Simulation summary

| Formula | Case | Method | Remark | Initial-state O 1s binding-energy shift (relative to its element's mean in the defect-free film) [eV] | Initial-state O 1s binding-energy shift (relative to the same atom without the defect) [eV] |
|---|---|---|---|---|---|
| amorphous Ga-Zn mixed oxide with a molar Ga-to-Zn ratio of 5:1 | O atom (bonded to 2 Ga; to 3 Ga without the defect; 3.48 Å from the defect) at interstitial H (charge -1; as a hydroxyl; nearest metals Zn at 2.3 Å, Ga at 2.3 Å, Ga at 2.4 Å, Ga at 2.7 Å and Ga at 3.0 Å) | r2SCAN | not checked against measurements; a learned potential made the glass; metals trap two of the electrons; includes a lasting rearrangement of the glass; without the cell's charged background, about 0.2 eV higher per unit of positive charge; with the core hole its sign may differ | -1.03 | -0.69 |
| amorphous In-Ga oxide (In:Ga = 1:2) | O atom (bonded to 3 Ga; 3.51 Å from the defect) at interstitial H (charge -1; as H on metal; nearest metals Ga at 1.5 Å, Ga at 2.5 Å, Ga at 3.0 Å, Ga at 3.1 Å and Ga at 3.3 Å) | r2SCAN | not checked against measurements; a learned potential made the glass; usually not the lowest form at this charge; without the cell's charged background, about 0.2 eV higher per unit of positive charge; with the core hole its sign may differ | 0.86 | 0.10 |
| amorphous In-Ga-Zn oxide (In:Ga:Zn = 1:4:1) | O atom (bonded to 1 In, 1 Ga and 1 Zn; 3.58 Å from the defect) (the higher in shift of 2 such) at an O vacancy (charge +2; the missing O was bonded to 2 Ga and 1 Zn; nearest metals Zn at 2.0 Å, Ga at 2.3 Å, Ga at 2.6 Å, In at 3.0 Å and Ga at 3.7 Å) | r2SCAN | not checked against measurements; a learned potential made the glass; includes a lasting rearrangement of the glass; without the cell's charged background, about 0.2 eV higher per unit of positive charge; with the core hole its sign may differ | -0.27 | 0.08 |
| amorphous In-Ga-Zn-O (In:Ga:Zn = 3:2:1) | O atom (bonded to 2 In and 2 Zn; 3.90 Å from the defect) at interstitial H (charge +1; as a hydroxyl; nearest metals Zn at 2.4 Å, Ga at 2.5 Å, Zn at 2.5 Å, In at 2.9 Å and In at 3.1 Å) | r2SCAN | not checked against measurements; a learned potential made the glass; without the cell's charged background, about 0.2 eV higher per unit of positive charge; with the core hole its sign may differ | -0.36 | -0.05 |
| amorphous In-Ga mixed oxide with a molar In-to-Ga ratio of 1:1 | O atom (bonded to 3 In; 3.95 Å from the defect) at interstitial H (charge +1; as a hydroxyl; nearest metals Ga at 2.4 Å, In at 2.6 Å, In at 2.6 Å, In at 2.7 Å and In at 2.9 Å) | r2SCAN | not checked against measurements; a learned potential made the glass; without the cell's charged background, about 0.2 eV higher per unit of positive charge; with the core hole its sign may differ | -0.02 | 0.25 |
| amorphous Ga-Zn mixed oxide with a molar Ga-to-Zn ratio of 1:5 | O atom (of a hydroxyl; neighbours Zn at 1.94 Å (which has 4 O), Zn at 2.01 Å (4 O), Zn at 2.10 Å (4 O); H at 0.994 Å; 0.99 Å from the defect) at interstitial H (charge +1; as a hydroxyl; nearest metals Zn at 2.5 Å, Ga at 2.5 Å, Zn at 2.5 Å, Zn at 2.6 Å and Zn at 2.7 Å) | r2SCAN | not checked against measurements; a learned potential made the glass; without the cell's charged background, about 0.2 eV higher per unit of positive charge; with the core hole its sign may differ | 0.42 | 0.67 |
| amorphous Ga-Zn mixed oxide with a molar Ga-to-Zn ratio of 2:1 | O atom (bonded to 1 Ga and 2 Zn; 3.16 Å from the defect) at an O vacancy (charge +2; the missing O was bonded to 3 Ga; nearest metals Ga at 1.9 Å, Ga at 1.9 Å, Ga at 2.1 Å, Ga at 3.2 Å and Zn at 3.5 Å) | r2SCAN | not checked against measurements; a learned potential made the glass; includes a lasting rearrangement of the glass; without the cell's charged background, about 0.2 eV higher per unit of positive charge; with the core hole its sign may differ | 0.02 | 0.45 |
| amorphous phase of InGaZnO$_{4}$ (3 K/ps quench) | O atom (bonded to 1 In and 2 Ga; 2.87 Å from the defect) at an O vacancy (charge +2; the missing O was bonded to 1 In and 1 Ga; nearest metals In at 2.3 Å, Zn at 2.9 Å, Ga at 3.1 Å, In at 3.2 Å and In at 3.3 Å) | r2SCAN | not checked against measurements; a learned potential made the glass; includes a lasting rearrangement of the glass; without the cell's charged background, about 0.2 eV higher per unit of positive charge; with the core hole its sign may differ | 0.01 | 0.18 |
| amorphous Ga-Zn oxide (Ga:Zn = 1:2) | O atom (bonded to 1 Ga and 3 Zn; 3.22 Å from the defect) at an O vacancy (charge +2; the missing O was bonded to 1 Ga and 2 Zn; nearest metals Zn at 2.3 Å, Zn at 2.6 Å, Ga at 2.9 Å, Zn at 3.1 Å and Zn at 3.1 Å) | r2SCAN | not checked against measurements; a learned potential made the glass; without the cell's charged background, about 0.2 eV higher per unit of positive charge; with the core hole its sign may differ | -0.13 | 0.09 |
| amorphous In-Ga-Zn oxide (In:Ga:Zn = 4:1:1) | O atom (bonded to 4 In; 3.46 Å from the defect) at interstitial H (charge +1; as a hydroxyl; nearest metals In at 2.7 Å, Zn at 2.7 Å, Zn at 2.8 Å, In at 2.8 Å and In at 2.9 Å) | r2SCAN | not checked against measurements; a learned potential made the glass; without the cell's charged background, about 0.2 eV higher per unit of positive charge; with the core hole its sign may differ | -0.08 | 0.30 |
| amorphous In-Ga-Zn-O (In:Ga:Zn = 2:3:1) | O atom (bonded to 1 Ga and 2 Zn; 3.84 Å from the defect) at an O vacancy (charge 0; the missing O was bonded to 2 Ga and 1 Zn; nearest metals Ga at 1.6 Å, Ga at 1.7 Å, Zn at 2.7 Å, Ga at 3.4 Å and Zn at 3.5 Å) | r2SCAN | not checked against measurements; a learned potential made the glass; with the core hole its sign may differ | -0.59 | -0.11 |
| amorphous In-Ga-Zn-O (In:Ga:Zn = 3:1:1) | O atom (bonded to 2 In and 1 Ga; 3.87 Å from the defect) at an O vacancy holding one H (charge -1; as H on metal; the missing O was bonded to 4 In; nearest metals In at 2.2 Å, In at 2.3 Å, In at 2.5 Å, In at 2.6 Å and Ga at 3.5 Å) | r2SCAN | not checked against measurements; a learned potential made the glass; it may ionize in a larger cell; metals trap two of the electrons, and in HSE06 such forms are almost never as stable as charge +1; without the cell's charged background, about 0.2 eV higher per unit of positive charge; with the core hole its sign may differ | -0.39 | -0.42 |